Within WC, trigonal InBP2 (P3m1) is found to have an electronic DOS in a window of about ±0.2 eV centered on the Fermi energy of 0.141 states/eV per atom. Within PBE, PtPdNi2Si4 (Pm) is found to have an electronic DOS in a window of about ±0.2 eV centered on the Fermi energy of 0.253 states/eV per atom. hexagonal ordered Ni2Si0.5Ge0.5 (P-6m2) was studied in PBEsol, where its electronic DOS in a window of about ±0.2 eV centered on the Fermi energy equals 0.569 states/eV per atom. monoclinic SnZrSe4 (P2/m) (+1.5% biaxial strain in the (100) plane) was studied in PBE+D3(BJ) (remark: doubtful: the k-mesh, or the interpolation on it, may be too coarse), where its electronic DOS in a window of about ±0.2 eV centered on the Fermi energy equals 0.230 states/eV per atom. Within rSCAN, B2 InY (Pm-3m) (on the lattice of MgY) is found to have an electronic DOS in a window of about ±0.2 eV centered on the Fermi energy of 0.530 states/eV per atom and a Fermi velocity averaged over the Fermi surface of 4.975 10⁵ m/s. hexagonal AlNb (P-6m2) was studied in LDA, where its electronic DOS in a window of about ±0.2 eV centered on the Fermi energy equals 0.708 states/eV per atom and its Fermi velocity averaged over the Fermi surface equals 4.711 10⁵ m/s. rhombohedral Cu4NiCo (R-3m) was studied in r2SCAN, where its electronic DOS in a window of about ±0.2 eV centered on the Fermi energy equals 0.478 states/eV per atom, its spin polarisation of the electronic states near the Fermi level equals -9.74 % and its maximum site-projected spin moment equals 1.924 μB. Within PBE, orthorhombic Al2WTi (Pmmm) (+4.5% shear strain between [001] and [010]) is found to have an electronic DOS in a window of about ±0.2 eV centered on the Fermi energy of 0.520 states/eV per atom and a Fermi velocity averaged over the Fermi surface of 4.209 10⁵ m/s. Within PBEsol, tetragonal Hg3Cu2Pt3 (P4mm) (+1% biaxial strain in the (001) plane, other dimensions held) is found to have an electronic DOS in a window of about ±0.2 eV centered on the Fermi energy of 0.360 states/eV per atom, a strain energy Es of 2.561 meV atom⁻¹ and an average in-plane stress (tensile positive) of 2.769 GPa. Within PBE, Li4Mg2PbSn (R-3m) (-1.5% uniaxial strain along [0001]) is found to have an electronic DOS in a window of about ±0.2 eV centered on the Fermi energy of 0.226 states/eV per atom, a strain energy Es of 1.485 meV atom⁻¹ and a longitudinal stress in uniaxial tension (+) or compression (−) of -1.489 GPa. Within LDA, Pb4C3Ge (P3m1) is found to have an electronic DOS in a window of about ±0.2 eV centered on the Fermi energy of 0.317 states/eV per atom. Within LDA, trigonal PbGe2C (P3m1) (-1% biaxial strain in the (0001) plane) is found to have an electronic DOS in a window of about ±0.2 eV centered on the Fermi energy of 0.455 states/eV per atom and a Fermi velocity averaged over the Fermi surface of 5.585 10⁵ m/s. Within r2SCAN+rVV10, orthorhombic AlP2N3 (Fmm2) is found to have an electronic DOS in a window of about ±0.2 eV centered on the Fermi energy of 0.142 states/eV per atom. Within MS2, a sheet of ReMo2S3Se3 (+2% biaxial strain in its plane) is found to have an electronic DOS in a window of about ±0.2 eV centered on the Fermi energy of 0.365 states/eV per atom. monoclinic PtNbS4 (P2/m) (at 1 GPa) was studied in PBE, where its electronic DOS in a window of about ±0.2 eV centered on the Fermi energy equals 0.621 states/eV per atom. Within PBE, trigonal ordered W0.5Mo0.5N (P3m1) is found to have an electronic DOS in a window of about ±0.2 eV centered on the Fermi energy of 0.338 states/eV per atom.